Calculated properties

Cd2MgZnS2Se2 in P3m1, SL with (m, n) = (1, 1) / DFT-PBEsol / electron effective mass 0.13 m_0
ZrSnS4 in P3m1 / DFT (r2SCAN) / electron effective mass 0.57 m_0